First-principles data

Measurements on Bi2Te3 (R-3m) find a formation enthalpy of -78.24 kJ/mol (298 K). Calculations on α-Bi2Te3 with r2SCAN+D4 yield an E_form of -0.27 eV atom⁻¹.